{"formula": "Li3Mn4O8", "sg": "P43212", "xc": "r2SCAN+U", "mass per unit volume [g/cm3]": 4.23, "E_compound − E_competing phases [meV atom⁻¹]": 64}
{"formula": "InNbMoO₇", "sg": "P2₁/m", "xc": "r2SCAN+rVV10", "mass per unit volume [g/cm3]": 5.44, "E_compound − E_competing phases [meV atom⁻¹]": 58, "cohesive energy [eV/atom]": 5.85}
{"formula": "Ta3W2AuSb", "sg": "I4/mmm", "xc": "r2SCAN", "mass per unit volume [g/cm3]": 15.27, "cohesive energy [eV/atom]": 6.61, "density of states at the Fermi energy [per eV per atom]": 0.604}
{"formula": "ZnBe₃Te₄", "sg": "P6₃mc", "xc": "r2SCAN+rVV10", "mass per unit volume [g/cm3]": 5.24, "E_compound − E_competing phases [meV atom⁻¹]": 16, "cohesive energy [eV/atom]": 3.37}
{"formula": "ScHfZrCo3Si3", "sg": "Pna21", "xc": "r2SCAN", "mass per unit volume [g/cm3]": 7.26, "E_compound − E_competing phases [meV atom⁻¹]": 2, "cohesive energy [eV/atom]": 5.72, "density of states at the Fermi energy [per eV per atom]": 0.39}
{"formula": "LiMgAl₂SbTe₃", "sg": "Cm", "xc": "r2SCAN+rVV10", "mass per unit volume [g/cm3]": 4.02, "E_compound − E_competing phases [meV atom⁻¹]": 31, "cohesive energy [eV/atom]": 3.35}
{"formula": "aluminum selenide", "sg": "P6₁", "xc": "r2SCAN", "mass per unit volume [g/cm3]": 3.81, "cohesive energy [eV/atom]": 3.96, "measured": "Al2Se3 (phase not stated): cohesive energy = 3.93 eV per atom (heats of formation); Al2Se3 (α): density = 3.91 g/cm³"}
{"formula": "trirutile magnesium bismuthate", "xc": "r2SCAN+rVV10", "mass per unit volume [g/cm3]": 7.88, "E_compound − E_competing phases [meV atom⁻¹]": 13, "cohesive energy [eV/atom]": 4.12}